Computed values

Crystal & Space group & System & Theory & Remark & Result \\
\hline
HfO2 with the monoclinic P21/c structure and 3.12% cationic substitution by Ti & - & relaxed lattice parameters and positions (zero stress), one Hf31TiO64 SQS, no configurational averaging & r2SCAN+rVV10 & not checked against measurements & mean high-frequency relative permittivity 4.65 \\
formation of the In(SH)⁺/SH⁻ ion pair in electron collisions with free In(SH)2 molecules & - & - & ωB97M-V//ωB97X-D3(BJ) & not checked against measurements & thermodynamic threshold energy at 0 K 7.66 eV \\
AlH3Cl on the (110) surface of molybdenum & - & - & RPBE//rev-vdW-DF2 & the same calculation in rev-vdW-DF2 missed its lab check; a bond is so stretched that an adsorbate may be little more than its pieces; some starts fell apart, so it may be short-lived & formation energy (reference species: Al(s), HCl(g), H2(g)) -2.82 eV \\
WCl2* → WCl* + Cl* on the Si-terminated tetragonal WSi2(112) surface & - & - & harmonic transition-state theory on rev-vdW-DF2 & this method missed its lab check on barriers & base-10 logarithm of the forward reaction rate constant in s⁻¹ at 200 °C 12.2; base-10 logarithm of the forward reaction rate constant in s⁻¹ at 300 °C 12.3; base-10 logarithm of the forward reaction rate constant in s⁻¹ at 400 °C 12.3; log₁₀(k_−1/s⁻¹), reverse step, per site with θ = 1 for each reacting adsorbate, T = 300 °C 8.6 \\
wurtzite aluminium nitride & - & point defect W(Al), q = +1, S = 2/2, n_def = 1×10²⁰ cm⁻³, without phonon–carrier scattering, orientational average & PBEsol (partly with r2SCAN force constants) + T-matrix and Boltzmann transport & the same calculation in r2SCAN missed its lab check on dopants that give free carriers; the defect's scattering is probably a little low; leaves out scattering by the defect's spin or reorientation & drop in κ_lat at room temperature 69 %; thermal resistivity increment ΔW (300 K) 7.1 m K/kW \\
niobium trialuminide & I4/mmm, #139 & point defect Al(i), Al-Al dumbbell on the Al site, approximately along ⟨001⟩, D0_22 structure & RPBE + dilute-defect thermodynamics & not checked against measurements & E_f^eff (300 °C, stoichiometric) 3.64 eV; E_f^eff (300 °C, 0.2 at.% excess Al) 3.10 eV; E_f^eff (300 °C, 0.2 at.% excess Nb) 4.04 eV \\
Hf0.5Zr0.5O2 with the monoclinic P21/c structure and 6.25% cationic substitution by Ti & - & lattice-matched to the polar phase's (111) plane under -2% biaxial strain, own minimum-energy orientation, cation disorder from a single Hf15Zr15Ti2O64 SQS & HSE06 on r2SCAN+rVV10 geometries & not checked against measurements; the monoclinic phase is strongly distorted & calculated bandgap (counting any defect levels) 5.04 eV \\
subsurface interstitial P under the Al-terminated γ-TiAl(110) surface & - & indices of the four-atom cell, 1.5 P atoms/nm², most stable site up to 2.15 Å deep & rev-vdW-DF2 & - & largest host-lattice atomic displacement u_max 0.69 angstrom; lattice distortion energy of the host 2.06 eV \\
α-cristobalite SiO2(101) with 4.9 single silanols per nm² & - & band of the Hf-Cl stretch of Cl bonded to Hf (one mode per cell) at the reacting site after the step Hf-O-H* + HfCl4 → Hf-O-HfCl3* + HCl (earlier: HfCl4 binds at O-H and loses Cl as HCl, then H2O replaces the grafted group's Cl with OH, releasing HCl (three times)), 1.6 nm² cell & PBEsol & the product may have lower forms & mean length of the bonds involved in the stretch 2.384 angstrom \\
conversion of adsorbed CHCHCCH2O and adsorbed oxygen into adsorbed CCHCCH2O and adsorbed OH on Ru(10-11) & - & - & harmonic transition-state theory on optB88-vdW//rev-vdW-DF2 & the same calculation in rev-vdW-DF2 missed its lab check on barriers & log10(kf/s⁻¹) at 200 °C, per site at unit coverages -0.3; log10(kf/s⁻¹) at 300 °C, per site at unit coverages 2.1; log10(kf/s⁻¹) at 400 °C, per site at unit coverages 3.7; log₁₀(k_−1/s⁻¹), reverse step, per site with θ = 1 for each reacting adsorbate, T = 300 °C 6.5 \\
Si2 on the Ru/Si-terminated CsCl-type RuSi(110) surface & - & - & optB88-vdW//rev-vdW-DF2 & the same calculation in rev-vdW-DF2 missed its lab check & formation energy relative to SiH4(g) and H2(g) -0.19 eV \\
dissociation of adsorbed CH3CH(CH)OH into adsorbed CH3C(CH)OH and H on Rh(111) & - & - & r2SCAN+rVV10//rev-vdW-DF2 & not checked against measurements; the slab's lower magnetic state isn't used & ΔE of reaction with adsorbates at infinite separation -0.43 eV \\